Computed values

## V3WNi3Si5 [R3m, #160]
MACE-MPA-0 (machine-learned potential) results
K0: 148 GPa

## NaHg2GaSe3S [Cm]
PET-OMat-S (machine-learned potential) results
K0: 37 GPa

## KSnS2 [R-3m, #166]
DFT (PBEsol) results
K0: 40 GPa

## Ba4Se3 [R-3m, #166]
PET-OMat-S (machine-learned potential) results
K0: 24 GPa

## Be8HfTa3 [Fmmm, #69]
DFT (r2SCAN) results
K0: 166 GPa

## Sc5Co4Pb [P4/mmm, #123]
DFT (r2SCAN) results
remark: doubtful
K0: 82 GPa

## In4AlP2Sb3 [Imm2, #44]
SOGGA results
K0: 54 GPa

## CdHg3Zn4Te8 [P3m1, #156]
DFT (PBEsol) results
K0: 45 GPa